Calculated properties

Compound & Space group & Theory & Remark & Net magnetic moment [μB per atom] \\
\hline
RbSb & P2$_{1}$2$_{1}$2$_{1}$ & HSEsol & - & 0.00 \\
SiAsH & R$\bar{3}$ & r²SCAN & - & 0.00 \\
ordered Cs$_{0.5}$Na$_{2.5}$As & Immm & r2SCAN+rVV10 & - & 0.00 \\
CaLa$_{2}$NiO$_{6}$ & Cmc2$_{1}$ & r2SCAN+U & - & 0.20 \\
Cu$_{6}$TaVS$_{8}$ & P$\bar{4}$m2 & r²SCAN & - & 0.00 \\
NaAu$_{3}$O$_{2}$ & Ibam & HSE06 & - & 0.00 \\
Ba$_{3}$Er$_{2}$O$_{6}$ & R$\bar{3}$c & HSE06 & 4f moments left out & 0.00 \\
Ba2Ca3Fe2H13 & R3m & r²SCAN & - & 0.05 \\
Cs$_{2}$BaAsI & P6$_{3}$/mmc & PBE & - & 0.00 \\
Na$_{3}$VSe$_{4}$ & I$\bar{4}$3m & PBE & - & 0.00 \\
CsInTe$_{2}$ & C2/c & r2SCAN+rVV10 & - & 0.00 \\
Na2PdO2 & Immm & PBE & - & 0.00 \\
CH$_{3}$Br & Cmc2$_{1}$ & r2SCAN+D4 & - & 0.00 \\
CaPb & Cmcm & r²SCAN & - & 0.00 \\
tetragonal sodium tetrahydroaluminate & - & r²SCAN & - & 0.00 \\
calcite calcium carbonate & - & optB86b-vdW & - & 0.00 \\